a-InGaZnO4 at a low density of 5.24 g/cm³, O atom (neighbours Zn at 2.00 Å (which has 4 O), Zn at 2.02 Å (4 O), Zn at 2.08 Å (4 O), In at 2.15 Å (5 O); 2.62 Å from the defect) at interstitial H (charge -1; as H on metal; nearest metals Zn at 1.8 Å, In at 1.9 Å, Zn at 2.7 Å, Ga at 2.7 Å and In at 2.8 Å) by r2SCAN meta-GGA (remark: not checked against measurements; a learned potential made the glass; usually not the lowest form at this charge; includes a lasting rearrangement of the glass; without the cell's charged background, about 0.2 eV higher per unit of positive charge; with the core hole its sign may differ) -> O 1s XPS binding energy shift (initial-state approximation) referenced to the mean of all O sites in the defect-free film -0.41 eV, O 1s binding energy shift in the initial-state approximation, relative to the same atom without the defect -0.37 eV